PBE with harmonic transition-state theory and trapping predicts that hydrogen at 250 °C in molybdenum with 10 ppm added titanium has a base-10 logarithm of the apparent diffusion coefficient D<sub>app</sub> in m² s⁻¹ of -8.219 and a log10 permeability (mol/m/s/Pa^0.5) of -14.41.
PBE with harmonic transition-state theory and trapping gives hydrogen at 180 °C in rhodium with 100 ppm added palladium a base-10 logarithm of the apparent diffusion coefficient D<sub>app</sub> in m² s⁻¹ of -11.70 and a log10 permeability (mol/m/s/Pa^0.5) of -14.54.
PBE with harmonic transition-state theory and trapping predicts that H in Mo with 220 ppm Rh at 100 °C has a base-10 logarithm of the apparent diffusion coefficient D<sub>app</sub> in m² s⁻¹ of -9.360.
PBE with harmonic transition-state theory and trapping gives hydrogen at 150 °C in molybdenum with 1000 ppm added scandium a base-10 logarithm of the apparent diffusion coefficient D<sub>app</sub> in m² s⁻¹ of -9.419.
PBE with harmonic transition-state theory and trapping gives deuterium dissolved in a dilute Cu–Zr alloy (3000 ppm Zr) at +0.8 GPa and 195 °C (remark: positive pressure is hydrostatic tension) a base-10 logarithm of the apparent diffusion coefficient D<sub>app</sub> in m² s⁻¹ of -10.64.
PBE with harmonic transition-state theory and trapping gives hydrogen at 150 °C in aluminum with 2500 ppm added scandium a base-10 logarithm of the apparent diffusion coefficient D<sub>app</sub> in m² s⁻¹ of -9.367.
PBE with harmonic transition-state theory and trapping gives hydrogen at 155 °C in copper with 100 ppm added calcium a base-10 logarithm of the apparent diffusion coefficient D<sub>app</sub> in m² s⁻¹ of -10.58.
PBE with harmonic transition-state theory and trapping predicts that H in W with 8 ppm Nb at 280 °C has a base-10 logarithm of the apparent diffusion coefficient D<sub>app</sub> in m² s⁻¹ of -8.491 and a log10 permeability (mol/m/s/Pa^0.5) of -17.87.